When AuPdY3 (R3, rhombohedral) is calculated with r²SCAN, the mass density is 7.50 g/cm³, the ΔE vs. competing phases is 51 meV/atom, the E_coh is 4.72 eV atom⁻¹ and the DOS at the Fermi level is 1.04 per eV per atom.